Computed values

We ran r2SCAN meta-GGA on B19 IrMo and found that its transport spin polarization (negative if minority spins dominate) is 0.00 %, its smallest principal plasma frequency is 6.55 eV, its largest principal value of the plasma frequency tensor is 7.30 eV, its bulk resistivity times mean free path, ρ0λ is 6.9 10⁻¹⁶ Ω m², its minimum ρλ over the transport axes is 6.0 10⁻¹⁶ Ω m² and its resistivity times electron mean free path along the axis where the product is largest is 8.3 10⁻¹⁶ Ω m².

We ran HSE06 hybrid DFT on Pb2In6Ni8TiZr5Hf2Li6 (R3m, rhombohedral) and found that its formation energy per atom is -0.44 eV/atom.